[PBE0-D3(BJ)//ωB97X-D3(BJ)] gaseous Ir(SiH3)Cl2 (remark: the singlet is spin-contaminated, so the true gap may be twice this; strong spin-orbit coupling is left out): ΔEST (singlet minus triplet) = 21.8 kJ mol⁻¹
[PBE0-D3(BJ)//ωB97X-D3(BJ)] gaseous MoHBr3 (remark: the singlet is spin-contaminated, so the true gap may be twice this): ΔEST (singlet minus triplet) = 37.4 kJ mol⁻¹
[ωB97M-V//ωB97X-D3(BJ)] gaseous Co(OSi(NH2)3)(CO)2 (remark: a ground state's spin is unsure): ΔEST (singlet minus triplet) = 15.4 kJ mol⁻¹
[PBE0-D3(BJ)//ωB97X-D3(BJ)] gaseous Mo(SiH3)Cl3 (remark: the singlet is spin-contaminated, so the true gap may be twice this): ΔEST (singlet minus triplet) = 35.7 kJ mol⁻¹
[r2SCAN-D4//ωB97X-D3(BJ)] gaseous Mo(OH)2Br2 (remark: the singlet is spin-contaminated, so the true gap may be twice this): ΔEST (singlet minus triplet) = 41.9 kJ mol⁻¹
[PBE0-D3(BJ)] gaseous Ru(hfac)2, hfac: hexafluoroacetylacetonato: E(singlet) − E(triplet) = 57.4 kJ mol⁻¹
[PBE0-D3(BJ)] gaseous Ru(acac)2, acac: acetylacetonato: E(singlet) − E(triplet) = 67.1 kJ mol⁻¹
[PBE0-D3(BJ)//ωB97X-D3(BJ)] gaseous Ir(EtCp) (remark: strong spin-orbit coupling is left out): ΔEST (singlet minus triplet) = 24.8 kJ mol⁻¹
[PW6B95-D3(BJ)//ωB97X-D3(BJ)] gaseous Mo(OH)2F2 (remark: the singlet is spin-contaminated, so the true gap may be twice this): ΔEST (singlet minus triplet) = 32.6 kJ mol⁻¹
[r2SCAN-D4//ωB97X-D3(BJ)] gaseous Mo(OH)2Cl2 (remark: the singlet is spin-contaminated, so the true gap may be twice this): ΔEST (singlet minus triplet) = 42.4 kJ mol⁻¹
[r2SCAN-D4//PBE0-D3(BJ)] gaseous Pd(iPrCp)2 (remark: a ground state's spin is unsure): E(singlet) − E(triplet) = 0.2 kJ mol⁻¹
[PW6B95-D3(BJ)//ωB97X-D3(BJ)] gaseous RhHCl3I (remark: the singlet is spin-contaminated, so the true gap may be twice this; a species has a lower, rearranged form): ΔEST (singlet minus triplet) = 4.0 kJ mol⁻¹
[r2SCAN-D4//ωB97X-D3(BJ)] gaseous Rh(acac)(NH2)2, acac: acetylacetonate (remark: the singlet is spin-contaminated, so the true gap may be twice this): ΔEST (singlet minus triplet) = 17.4 kJ mol⁻¹
[PW6B95-D3(BJ)//ωB97X-D3(BJ)] gaseous Co(CH3O)(CO)2 (remark: the singlet is spin-contaminated, so the true gap may be twice this): ΔEST (singlet minus triplet) = 31.1 kJ mol⁻¹
[r2SCAN-D4//PBE0-D3(BJ)] gaseous Co(acac)(C2H4)2, acac: acetylacetonato (remark: a ground state's spin is unsure): E(singlet) − E(triplet) = 17.1 kJ mol⁻¹
[ωB97M-V//ωB97X-D3(BJ)] gaseous Mo(CH3O)(OH)Cl2 (remark: the singlet is spin-contaminated, so the true gap may be twice this): ΔEST (singlet minus triplet) = 35.7 kJ mol⁻¹